Simulation summary

crystal  space group  system  functional  remark  result
monoclinic Na$_2$MnO$_3$  C2/m  -  r²SCAN+U  -  bulk modulus 114 GPa
orthorhombic CrAl$_6$  Cmcm  wavelength: 633, thickness: 10  r²SCAN, for the best-conducting or the mean polarisation  above a zero of ε1 at 0.98 eV that is too damped to count  lowest plasmon resonance energy (max-conductivity or avg. polarization) 16.87 eV
monoclinic Sm$_8$Sb$_3$O$_8$  C2/m  -  Meep, on r²SCAN  -  extinction ratio of the wire-grid polariser at a wavelength of 365 nm 15.5 dB; WGP transmittance at 365 nm 73 %
stannite-type CuZn$_2$GaSe$_4$  -  -  a thermal average over PBEsol's bands (fitted to HSE06's, with spin-orbit coupling)  -  hole conductivity effective mass (HSE06 bands) 0.777 m_e
monoclinic AgCdAlTe$_3$  Cm  -  r²SCANh  -  formation energy -0.51 eV per atom
monoclinic Cd$_3$Te$_2$S  Cc  (010) slab  r²SCAN  -  surface formation energy 0.31 J/m^2
Ta  Im-3m  -  Ziman's formula (on r²SCAN's electron-phonon coupling, with PBEsol's spin-orbit correction)  -  r2SCAN phonon-limited temperature coefficient of resistivity α at 300 K with any correction for spin-orbit coupling 0.349 % per K
GaS2  P-1  -  HSE06 with spin-orbit coupling where it matters, averaged at 300 K, over all directions  -  average hole effective mass (HSE06) 2.89 m_e